First-principles data

crystal, space group, method, "optical dielectric constant (real part, 633 nm)", dielectric loss factor ε″ at 633 nm wavelength
Sc2NiSe, #63, r2SCAN meta-GGA, 3.5, 11
RbKAu2Te2, #164, r2SCAN+rVV10, 6.2, 3.5
CaIr2AlSi, #129, r2SCAN meta-GGA, 0.93, 19
Mg5Zr3, P4/mmm, r2SCAN meta-GGA, -29, 23
Y6CuZn5, #71, r2SCAN meta-GGA, 1.9, 16
CuZn2GaSe4, R3m, r2SCAN meta-GGA, 5.6, 1.9
SmPdAl, Pnma, r2SCAN meta-GGA, -3.6, 18
Zr2SbS, #160, r2SCAN meta-GGA, 3.6, 23
AgAuAl, I4mm, r2SCAN meta-GGA, -12, 16
TmRu2Si2, #139, r2SCAN meta-GGA, 6.0, 14
ScNi2Rh, P4/mmm, r2SCAN meta-GGA, 7.4, 25
Sc3NiB7, #63, r2SCAN meta-GGA, 4.3, 13